First-principles data

[r2SCAN] tantalum molybdenum nitride (Ta2MoN) (Pmn2_1): density = 14.03 g/cm³, energy above competing phases = 100 meV/atom, cohesive energy = 7.28 eV/atom, states at Fermi level = 0.45 per eV per atom